DFT results

Formula, Symmetry, Method, Debye temperature from elastic constants [K]
SrSbBiO6, P312, optPBE-vdW, 340.1
BaPdAgGa, R3m, HSE12s, 180.7
Ta2NiIrPt2Zn2, C222, SevenNet-l3i5 (machine-learned potential), 238.9
BaCu2, "P6/mmm, no. 191", DFT-LDA, 228.7
chalcopyrite MgSnSb2, -, r2SCAN meta-GGA, 204.5
PbSi3O8, "P2/m, no. 10", DFT (PBEsol), 726.5
Ba3SiS5, "I4/mcm, no. 140", DFT (PBEsol), 275.3
LiBiTe2, "R-3m, no. 166", DFT-LDA, 194.6
ZrMoNiSi3, "Amm2, no. 38", HSEsol, 495.7
Cd2MgSTe2, "P3m1, no. 156", DFT (PBEsol), 178.8
RuGe2, "I4/mcm, no. 140", HSE06 hybrid DFT, 416.0
Cd3HgS2Se2, "R3m, no. 160", HISS, 199.3